Relaxed structures from a DFT study of the ligand transfer F* + SiHCl(CH3)2 → Cl* + SiHF(CH3)2, which hands Cl to a top Al atom (originally bonded to 5 F) on amorphous AlF3

They can include metastable forms and reference structures, such as a clean host or a free molecule. Learned potentials proposed many of the starting structures, and made any amorphous part.

A slab (Al26C2ClF78H7Si), relaxed in r2SCAN+rVV10 with the first 46 atoms held:
115
Lattice="11.8 0 0 0 11.8 0 0 0 27.5" pbc="T T F"
F 4.232 4.825 6
F 7.532 1.779 6.13
F 10.342 5.325 6.443
F 2.016 9.974 6.829
F 7.903 9.888 6.899
Al 4.697 4.267 7.444
F 6.122 3.341 7.53
Al 11.364 5.458 7.707
F 3.71 11.646 7.723
Al 7.35 1.844 7.753
F 1.009 4.67 7.779
F 11.747 7.155 7.963
F 8.115 0.281 8.149
F 3.412 3.431 8.271
Al 2.283 10.611 8.316
F 5.844 1.202 8.478
F 8.47 3.032 8.482
Al 7.776 10.323 8.475
F 5.192 5.487 8.572
F 8.336 5.902 8.649
F 10.634 9.55 8.709
F 6.002 10.549 8.81
F 1.229 0.101 8.916
F 10.462 4.67 9.047
F 7.917 8.578 9.028
F 1.334 9.37 9.172
Al 4.735 11.797 9.189
F 10.519 0.716 9.45
Al 11.653 8.364 9.37
F 3.644 1.397 9.634
Al 8.75 4.389 9.651
F 3.485 10.546 9.693
F 10.215 7.314 9.765
F 1.349 2.265 10.023
F 6.98 4.283 10.031
F 1.316 7.132 9.981
Al 8.42 7.184 9.966
Al 3.026 3.008 10.056
Al 0.193 0.911 10.196
F 8.186 10.702 10.195
F 4.612 3.821 10.345
F 2.213 4.594 10.252
F 6.625 6.798 10.317
F 7.722 1.379 10.414
Al 5.566 5.362 10.387
F 4.015 6.357 10.532
F 5.33 0.185 10.874
F 8.838 5.692 10.895
F 9.279 3.352 11.012
Al 2.31 6.211 11.145
F 11.455 8.994 11.118
F 0.512 11.395 11.338
Al 8.424 0.21 11.387
F 8.621 8.216 11.443
F 11.188 1.871 11.51
F 3.239 2.453 11.769
F 0.724 5.878 11.882
F 9.883 11.088 11.888
F 5.324 9.767 12.042
F 5.822 5.052 12.151
F 2.463 7.604 12.27
Al 11.386 10.18 12.44
F 3.043 5.161 12.517
F 7.113 11.573 12.495
F 3.442 11.673 12.54
F 8.934 1.44 12.615
Al 10.04 2.817 12.572
F 11.097 4.205 12.557
F 5.27 7.361 12.631
Al 5.291 11.48 12.592
F 10.202 6.664 12.777
F 7.609 6.558 12.899
F 1.345 1.717 13.009
F 1.103 9.514 13.087
Al 8.86 7.845 13.181
Al 3.157 1.527 13.295
F 4.987 1.287 13.413
Al 11.629 5.707 13.376
F 10.147 9.127 13.374
F 7.419 8.931 13.538
Al 6.048 6.067 13.634
Al 5.517 8.858 13.607
F 8.963 3.859 13.704
F 11.578 11.42 13.809
F 3.756 8.922 13.939
F 10.928 2.135 14.005
F 0.504 7.214 13.996
Al 2.064 8.221 13.991
F 3.227 3.112 14.167
F 1.189 4.736 14.168
F 5.525 10.593 14.19
Al 2.965 4.908 14.276
F 4.725 5.165 14.398
Al 0.527 1.07 14.465
F 2.813 6.653 14.611
F 2.383 0.709 14.715
F 7.114 5.139 14.735
F 10.665 5.287 14.816
F 8.896 6.989 14.83
F 5.88 7.517 14.811
Al 8.885 5.141 15.011
F 1.745 8.875 15.501
F 0.305 1.284 16.084
F 2.877 4.615 16.115
H 0.055 5.733 16.904
H 1.208 7.093 16.862
Cl 8.881 4.465 16.997
C 0.902 6.199 17.411
H 1.024 2.888 17.716
Si 2.265 5 17.661
C 1.79 3.36 18.335
H 3.464 5.584 18.298
H 2.646 2.685 18.392
H 0.546 6.523 18.394
H 1.388 3.476 19.344

A slab (Al26C2ClF78H7Si), relaxed in r2SCAN+rVV10 with the first 46 atoms held:
115
Lattice="11.8 0 0 0 11.8 0 0 0 27.5" pbc="T T F"
F 4.232 4.825 6
F 7.532 1.779 6.13
F 10.342 5.325 6.443
F 2.016 9.974 6.829
F 7.903 9.888 6.899
Al 4.697 4.267 7.444
F 6.122 3.341 7.53
Al 11.364 5.458 7.707
F 3.71 11.646 7.723
Al 7.35 1.844 7.753
F 1.009 4.67 7.779
F 11.747 7.155 7.963
F 8.115 0.281 8.149
F 3.412 3.431 8.271
Al 2.283 10.611 8.316
F 5.844 1.202 8.478
F 8.47 3.032 8.482
Al 7.776 10.323 8.475
F 5.192 5.487 8.572
F 8.336 5.902 8.649
F 10.634 9.55 8.709
F 6.002 10.549 8.81
F 1.229 0.101 8.916
F 10.462 4.67 9.047
F 7.917 8.578 9.028
F 1.334 9.37 9.172
Al 4.735 11.797 9.189
F 10.519 0.716 9.45
Al 11.653 8.364 9.37
F 3.644 1.397 9.634
Al 8.75 4.389 9.651
F 3.485 10.546 9.693
F 10.215 7.314 9.765
F 1.349 2.265 10.023
F 6.98 4.283 10.031
F 1.316 7.132 9.981
Al 8.42 7.184 9.966
Al 3.026 3.008 10.056
Al 0.193 0.911 10.196
F 8.186 10.702 10.195
F 4.612 3.821 10.345
F 2.213 4.594 10.252
F 6.625 6.798 10.317
F 7.722 1.379 10.414
Al 5.566 5.362 10.387
F 4.015 6.357 10.532
F 5.332 0.188 10.873
F 8.838 5.692 10.895
F 9.283 3.356 11.016
Al 2.307 6.213 11.147
F 11.452 8.993 11.116
F 0.513 11.394 11.336
Al 8.428 0.21 11.385
F 8.623 8.215 11.444
F 11.192 1.874 11.51
F 3.238 2.452 11.768
F 0.726 5.878 11.895
F 9.885 11.088 11.888
F 5.331 9.77 12.038
F 5.822 5.048 12.15
F 2.467 7.601 12.274
Al 11.39 10.178 12.439
F 3.047 5.16 12.516
F 7.117 11.576 12.495
F 3.448 11.673 12.539
F 8.937 1.442 12.614
Al 10.046 2.816 12.576
F 11.101 4.205 12.574
F 5.277 7.364 12.623
Al 5.296 11.483 12.59
F 10.204 6.659 12.789
F 7.614 6.557 12.893
F 1.347 1.703 13.014
F 1.107 9.509 13.075
Al 8.866 7.844 13.182
Al 3.157 1.525 13.293
F 4.991 1.291 13.413
Al 11.633 5.707 13.397
F 10.148 9.126 13.374
F 7.421 8.929 13.538
Al 6.053 6.071 13.619
Al 5.521 8.861 13.601
F 8.965 3.856 13.712
F 11.584 11.414 13.806
F 3.767 8.917 13.933
F 10.932 2.127 14.008
F 0.509 7.216 14.005
Al 2.066 8.224 13.999
F 3.233 3.116 14.158
F 1.194 4.735 14.18
F 5.53 10.595 14.187
Al 2.96 4.915 14.273
F 4.731 5.165 14.396
Al 0.528 1.062 14.475
F 2.821 6.654 14.614
F 2.405 0.719 14.723
F 7.109 5.134 14.724
F 10.663 5.289 14.838
F 8.887 6.985 14.833
F 5.884 7.512 14.806
Al 8.889 5.138 15.016
F 1.761 8.911 15.49
H 5.539 3.036 16.026
F 0.312 1.251 16.092
F 2.91 4.615 16.123
H 4.284 1.961 16.689
C 4.929 2.815 16.904
H 5.658 5.988 16.939
Cl 8.802 4.45 16.998
Si 3.953 4.283 17.429
H 5.612 2.528 17.708
C 4.894 5.838 17.701
H 4.229 6.704 17.708
H 2.973 3.995 18.492
H 5.4 5.793 18.669
